DFT results

Sr2ScNbO6 [P4/mbm, no. 127]
functional: HSEsol
remark: doubtful: it includes the strain energy of another functional's geometry
energy relative to the I4/m order: 64.87 meV/atom